With transition-state theory on r2SCAN+rVV10, we obtain for the reaction Si-O + HF → Si-F + H-O of one molecule with one Si-O bond in Hf2Si2O5N2 (amorphous) (selected typical bond: 1.68 Å, target Si coordination: 2 O and 2 N, leaving O coordination: 1 Si and 2 Hf, angles to the bond at that O: 92°, 127°) (remark: not checked against measurements; a learned potential made the glass; other bonds change too; the highest of 2 saddles; the attacked bond doesn't fully break; a higher saddle may lie on the way; no tunnelling or back reaction) a log10 of the attempt frequency in s⁻¹ at 25 °C, including the zero-point energy factor of 14.0, a log10 of the attempt frequency in s⁻¹ at 400 °C, including the zero-point energy factor of 13.5 and a log10 of the attempt frequency in s⁻¹ at 900 °C, including the zero-point energy factor of 13.4. With PBEsol at r2SCAN's lattice, we obtain for interstitial C next to interstitial F in diamond cubic Si (space group Fd-3m) (charge 0, Cs symmetry, local vibrational mode: the 3rd highest of 3, mainly a stretch of Si-F) a harmonic wavenumber for a supercell of 64 lattice sites with single-k-point sampling of 670 cm^-1. With HSE06 on r2SCAN geometries, we obtain for a Ga atom (bonded to 4 O; 2.44 Å from the defect) at an O vacancy holding two H (charge 0; as two H on metals; the missing O was bonded to 3 Ga; nearest metals Ga at 1.6 Å, Ga at 2.1 Å, Ga at 2.8 Å, Ga at 2.9 Å and Zn at 3.3 Å) in melt-quenched amorphous InGaZnO4 (quench rate 3 K/ps) (remark: such values missed their lab check; a learned potential made the glass; includes a lasting rearrangement of the glass) a ⁷¹Ga NMR quadrupolar coupling parameter C_Q of 24.3 MHz. With rev-vdW-DF2, we obtain for an ordered monolayer of the amine C10H6F17N (R-NH2 → RNH2*, R = 1H,1H,2H,2H-perfluorodecyl) on bare α-Al2O3(0001) (2.56 molecules per nm², 1 per cell) a number of gauche dihedrals in the tail chains of 1 per cell, an average number of bonds formed with the substrate of 1 per molecule and an adsorbate–surface N–Al bond length of 2.03 angstrom. With rev-vdW-DF2 with spin-orbit coupling, we obtain for a 6-layer stack of InSe in AbbA BccB AbbA BccB AbbA BccB stacking (sites lettered from the bottom, anions in capitals) (remark: not checked against measurements) an avg. ESP at layer 2 atoms minus avg. ESP at layer 1 atoms (bottom-up numbering) of 11.6 mV, an avg. ESP at layer 3 atoms minus avg. ESP at layer 2 atoms (bottom-up numbering) of 16.4 mV, an avg. ESP at layer 4 atoms minus avg. ESP at layer 3 atoms (bottom-up numbering) of -11.1 mV, an avg. ESP at layer 5 atoms minus avg. ESP at layer 4 atoms (bottom-up numbering) of 8.4 mV and an avg. ESP at layer 6 atoms minus avg. ESP at layer 5 atoms (bottom-up numbering) of -32.2 mV. With r2SCAN-D4/SMD//B3LYP-D4, we obtain for water attack on cluster-modeled SiGe (SiF3-GeH3) with Si-Ge bond rupture in aqueous solution (pure water, 3 explicit water molecules added, via the associative pathway) (remark: this method missed its lab check; the change with temperature is unreliable; ωB97M-V's barriers for Ge and SiGe are far above those from measured etch rates) a log10 of the Eyring rate constant per bond (s⁻¹) in pure water at 80 °C of 1.8 and a log10 of the Eyring rate constant per bond (s⁻¹) in pure water at 160 °C of 2.4. With r2SCAN-D4//ωB97X-D3(BJ), we obtain for the gas-phase dissociative ionization e⁻ + AsH(vinyl) → AsH + C2H3⁺ + 2 e⁻ (remark: not checked against measurements) a thermodynamic energy threshold E_thr at 0 K of 11.69 eV. Calculations on the reaction O-Hf(C5H5)(NMe2)2* + H2O + H2O → O-Hf(C5H5)(NMe2)(OH)* + HNMe2 + H2O (co-reactant's ligand exchange; following O-H* + HfCp(NMe2)3 → O-Hf(C5H5)(NMe2)2* + HNMe2; the grafted Hf is bonded to one O of the surface) on α-cristobalite SiO2(101) surface with a single-silanol density of 4.9 nm⁻² (surface cell area 1.63 nm²) with r2SCAN+rVV10 yield a ZPE(TS) − ZPE(adsorbed state) of -0.06 eV, a zero-point vibrational contribution to the energy of the activated complex, relative to the separated reactants of 0.10 eV, a zero-point correction to the co-adsorption energy of both molecules before reaction of 0.17 eV and a ZPE contribution to the overall reaction energy, with reactants and products both at infinite separation of 0.04 eV. With HISS, we obtain for aluminum on the gallium site with added hydrogen near the interface of a-Al2O3 on a-InGaZnO4 (0.4 Å into the a-InGaZnO4 from interface 1) (remark: one site in one model; not checked against measurements) a reaction energy of passivation with H2 as the atomic reservoir, EF at midgap of amorphous InGaZnO4 (negative if exothermic) of -2.50 eV. With ωB97M-V//ωB97X-D3(BJ), we obtain for an intermediate of the gas-phase ligand exchange Ru(Me-amd)2(CO)2 + BH3 → RuH(Me-amd)(CO)2 + BH2N(C(CH3)(NCH3))(CH3) (singlet, with both the old and the new bonds; Me-amd: N,N'-dimethylacetamidinate) (remark: not checked against measurements) a relative enthalpy ΔH at 298 K (isolated reactants taken as zero) of -197.3 kJ mol⁻¹. With PBEsol ΔSCF on r2SCAN geometries, we obtain for the vacancy-H pair (V_As–H_i) in CuAu-I ordered In0.5Ga0.5As (In and Ga in alternate (001) planes (the real alloy is mostly random), charge 0, atom: In with 3 As at 2.67 to 2.78 Å and 1 In at 2.97 Å, 2.2 Å from the defect) (remark: such values missed their lab check, which had only other elements; one k-point can split like atoms by about 0.3 eV) an In 3d core-level shift relative to the perfect crystal of -0.14 eV. With rev-vdW-DF2, we obtain for CH2NC on the mixed aluminum/rhodium-terminated RhAl (110) surface (remark: this method missed its lab check) a formation energy w.r.t. CH4(g) + NH3(g) + H2(g) of 3.56 eV. Calculations on rock-salt GaN doped with 8.33 at.% In (cation basis) (fully relaxed, single Ga44In4N48 SQS) with DFT-PBEsol (remark: the same calculation in HSE06 missed its lab check) yield a theoretical electronic band gap (counting any defect levels) of 0.5 eV. With r2SCAN+rVV10, we obtain for acetylacetone (enol) adsorbed on bare bixbyite In2O3(111) (coverage 0.56 × 10¹⁴ cm⁻², molecular state) (remark: at best metastable, as a reacted form is lower in r2SCAN+rVV10) a shortest bond from adsorbate O to surface In of 2.18 angstrom, a shortest bond from adsorbate C to surface O of 1.44 angstrom, a largest change in C–O bond distance upon adsorption of 0.152 angstrom and a largest change in C-C bond length on adsorption of 0.120 angstrom. Calculations on monoclinic (P21/c) ZrO2 with Y on 12.5% of the cation sites and compensating vacancies on 3.12% of the O sites, with the dopants filling adjacent cation planes in turn, normal to the polar phase's a axis (variable-cell relaxation to zero stress, Zr28Y4O62 supercell) with DFT-HSE06 (remark: not checked against measurements) yield a theoretical electronic band gap (counting any defect levels) of 5.3 eV. Calculations on Ru substituting for one Co atom at a depth of 0.9 Å in Co/Si-terminated CoSi(100) with RPBE on rescaled rev-vdW-DF2 geometries (remark: the same calculation in rev-vdW-DF2 missed its lab check on pure metals; the clean slab may be magnetic) yield an E_sub (Ru from Ru(s), Co to FM Co(s)) of -0.12 eV.